Calculated properties

compound, space group, method, remark, energy of mixing from TaNbC2 and VNbC2 in the C2/m structure [meV/atom]
TaV2Nb3C6, C2/m, DFT (r2SCAN), doubtful: it includes the strain energy of another functional's geometry, 6.289